{"compound": "rhombohedral Co3Ni2", "space_group": "R-3m", "method": "r²SCAN", "volume [Å³ per atom]": 10.7}